Simulation summary

r2SCAN meta-GGA gives CaLaInGa [F4̄3m, no. 216] a mean net atomic charge of Ca from Bader analysis of 1.32 e, a mean net atomic charge of La from Bader analysis of 1.23 e, a mean net atomic charge of In from Bader analysis of -1.30 e and a mean net atomic charge of Ga from Bader analysis of -1.24 e.
r2SCAN meta-GGA predicts that BiZnF₅ [P2₁/c, no. 14] has a mean net atomic charge of Bi from Bader analysis of 2.26 e, a mean net atomic charge of Zn from Bader analysis of 1.53 e and a mean net atomic charge of F from Bader analysis of -0.76 e.
r2SCAN meta-GGA gives Zr₂Ni₃P₃ [Pnma, no. 62] a mean net atomic charge of Zr from Bader analysis of 1.74 e, a mean net atomic charge of Ni from Bader analysis of -0.06 e and a mean net atomic charge of P from Bader analysis of -1.10 e.
r2SCAN meta-GGA gives Pt2Cu [Pnma] a mean net atomic charge of Pt from Bader analysis of -0.19 e and a mean net atomic charge of Cu from Bader analysis of 0.39 e.
r2SCAN meta-GGA predicts that LaMgNi₂ [P6₃/mmc, no. 194] has a mean net atomic charge of La from Bader analysis of 1.26 e, a mean net atomic charge of Mg from Bader analysis of 1.42 e and a mean net atomic charge of Ni from Bader analysis of -1.34 e.
r2SCAN meta-GGA gives TaGeSi [P4/nmm, no. 129] a mean net atomic charge of Ta from Bader analysis of 1.09 e, a mean net atomic charge of Ge from Bader analysis of -0.60 e and a mean net atomic charge of Si from Bader analysis of -0.49 e.
r2SCAN meta-GGA predicts that ScMgSn [P6₃/mmc, no. 194] has a mean net atomic charge of Sc from Bader analysis of 1.24 e, a mean net atomic charge of Mg from Bader analysis of 1.48 e and a mean net atomic charge of Sn from Bader analysis of -2.72 e.
r2SCAN meta-GGA predicts that Pd₃Ag₂Sb₂ [R3̄m, no. 166] has a mean net atomic charge of Pd from Bader analysis of -0.32 e, a mean net atomic charge of Ag from Bader analysis of 0.08 e and a mean net atomic charge of Sb from Bader analysis of 0.40 e.
r2SCAN meta-GGA gives La₄SnGeN [Cmcm, no. 63] a mean net atomic charge of La from Bader analysis of 1.45 e, a mean net atomic charge of Sn from Bader analysis of -1.99 e, a mean net atomic charge of Ge from Bader analysis of -2.01 e and a mean net atomic charge of N from Bader analysis of -1.79 e.
r2SCAN meta-GGA predicts that HfRh₃Si₂ [C2/m, no. 12] has a mean net atomic charge of Hf from Bader analysis of 1.86 e, a mean net atomic charge of Rh from Bader analysis of -1.09 e and a mean net atomic charge of Si from Bader analysis of 0.70 e.
r2SCAN meta-GGA gives PtCuIn [P4/nmm] a mean net atomic charge of Pt from Bader analysis of -1.04 e, a mean net atomic charge of Cu from Bader analysis of 0.20 e and a mean net atomic charge of In from Bader analysis of 0.85 e.
r2SCAN+U predicts that Sr₃PbNiO₆ [R3̄c, no. 167] has a mean net atomic charge of Sr from Bader analysis of 1.59 e, a mean net atomic charge of Pb from Bader analysis of 1.91 e, a mean net atomic charge of Ni from Bader analysis of 1.22 e and a mean net atomic charge of O from Bader analysis of -1.32 e.
r2SCAN+rVV10 predicts that Fr₄PoSe [P4/mmm, no. 123] has a mean net atomic charge of Fr from Bader analysis of 0.72 e, a mean net atomic charge of Po from Bader analysis of -1.40 e and a mean net atomic charge of Se from Bader analysis of -1.48 e.
r2SCAN meta-GGA gives Sc₁₂Co₆Al [Im3̄, no. 204] a mean net atomic charge of Sc from Bader analysis of 1.25 e, a mean net atomic charge of Co from Bader analysis of -1.89 e and a mean net atomic charge of Al from Bader analysis of -2.60 e.
r2SCAN+rVV10 predicts that Gd₆IrCl₁₁ [C2/m, no. 12] has a mean net atomic charge of Gd from Bader analysis of 1.81 e, a mean net atomic charge of Ir from Bader analysis of -2.48 e and a mean net atomic charge of Cl from Bader analysis of -0.76 e.
r2SCAN+rVV10 gives C₉H₁₀AgNO₃ [P2₁, no. 4] a mean net atomic charge of Ag from Bader analysis of 0.57 e, a mean net atomic charge of C from Bader analysis of 0.26 e, a mean net atomic charge of O from Bader analysis of -1.25 e, a mean net atomic charge of N from Bader analysis of -1.11 e and a mean net atomic charge of H from Bader analysis of 0.20 e.
r2SCAN meta-GGA predicts that Cu₂Ag₃Au₂ [Cmmm, no. 65] has a mean net atomic charge of Cu from Bader analysis of 0.27 e, a mean net atomic charge of Ag from Bader analysis of 0.07 e and a mean net atomic charge of Au from Bader analysis of -0.38 e.
r2SCAN+rVV10 gives CsAcSnS₄ [P2₁/m, no. 11] a mean net atomic charge of Cs from Bader analysis of 0.84 e, a mean net atomic charge of Ac from Bader analysis of 2.11 e, a mean net atomic charge of Sn from Bader analysis of 1.52 e and a mean net atomic charge of S from Bader analysis of -1.12 e.
r2SCAN+rVV10 predicts that Tl₄Ce₃InSe₈ [R3̄m, no. 166] has a mean net atomic charge of Tl from Bader analysis of 0.55 e, a mean net atomic charge of Ce from Bader analysis of 1.80 e, a mean net atomic charge of In from Bader analysis of 1.20 e and a mean net atomic charge of Se from Bader analysis of -1.10 e.
r2SCAN+rVV10 predicts that Cs₅Rb₂OCl [Cmc2₁, no. 36] has a mean net atomic charge of Cs from Bader analysis of 0.61 e, a mean net atomic charge of Rb from Bader analysis of -0.34 e, a mean net atomic charge of O from Bader analysis of -1.47 e and a mean net atomic charge of Cl from Bader analysis of -0.89 e.
r2SCAN meta-GGA gives Pt₂Zn [C2/m, no. 12] a mean net atomic charge of Pt from Bader analysis of -0.37 e and a mean net atomic charge of Zn from Bader analysis of 0.73 e.
r2SCAN+rVV10 predicts that RaAs3 [C2/m] has a mean net atomic charge of Ra from Bader analysis of 1.38 e and a mean net atomic charge of As from Bader analysis of -0.46 e.
r2SCAN+rVV10 predicts that Tl₂PbHgCl₆ [R3, no. 146] has a mean net atomic charge of Tl from Bader analysis of 0.78 e, a mean net atomic charge of Pb from Bader analysis of 1.33 e, a mean net atomic charge of Hg from Bader analysis of 0.97 e and a mean net atomic charge of Cl from Bader analysis of -0.64 e.
r2SCAN meta-GGA predicts that Sc₃Zn₂Ga₃ [Cmcm, no. 63] has a mean net atomic charge of Sc from Bader analysis of 1.49 e, a mean net atomic charge of Zn from Bader analysis of -0.63 e and a mean net atomic charge of Ga from Bader analysis of -1.07 e.
r2SCAN meta-GGA predicts that Sr₂BiMgO₆ [P2₁/c, no. 14] has a mean net atomic charge of Sr from Bader analysis of 1.63 e, a mean net atomic charge of Bi from Bader analysis of 2.60 e, a mean net atomic charge of Mg from Bader analysis of 1.77 e and a mean net atomic charge of O from Bader analysis of -1.27 e.
r2SCAN meta-GGA predicts that Mg₂Cu₃Zn [P6₃/mmc, no. 194] has a mean net atomic charge of Mg from Bader analysis of 1.56 e, a mean net atomic charge of Cu from Bader analysis of -0.87 e and a mean net atomic charge of Zn from Bader analysis of -0.50 e.
r2SCAN meta-GGA gives LaPdCd₂ [Cmcm, no. 63] a mean net atomic charge of La from Bader analysis of 1.45 e, a mean net atomic charge of Pd from Bader analysis of -0.97 e and a mean net atomic charge of Cd from Bader analysis of -0.24 e.
r2SCAN meta-GGA predicts that LiHfAl₆ [P4/mmm, no. 123] has a mean net atomic charge of Li from Bader analysis of 0.85 e, a mean net atomic charge of Hf from Bader analysis of 0.71 e and a mean net atomic charge of Al from Bader analysis of -0.26 e.
r2SCAN meta-GGA predicts that BaCu₂Ga₂Al [Cmcm, no. 63] has a mean net atomic charge of Ba from Bader analysis of 1.11 e, a mean net atomic charge of Cu from Bader analysis of -0.57 e, a mean net atomic charge of Ga from Bader analysis of -0.42 e and a mean net atomic charge of Al from Bader analysis of 0.85 e.
r2SCAN meta-GGA gives Sr₆Pd₂O [P2₁/c, no. 14] a mean net atomic charge of Sr from Bader analysis of 1.13 e, a mean net atomic charge of Pd from Bader analysis of -2.59 e and a mean net atomic charge of O from Bader analysis of -1.58 e.
r2SCAN meta-GGA gives Y₁₃Ru₂ [P1̄, no. 2] a mean net atomic charge of Y from Bader analysis of 0.60 e and a mean net atomic charge of Ru from Bader analysis of -3.42 e.
r2SCAN+U predicts that NaCrHfO₄ [Imma, no. 74] has a mean net atomic charge of Na from Bader analysis of 0.87 e, a mean net atomic charge of Cr from Bader analysis of 1.85 e, a mean net atomic charge of Hf from Bader analysis of 2.67 e and a mean net atomic charge of O from Bader analysis of -1.35 e.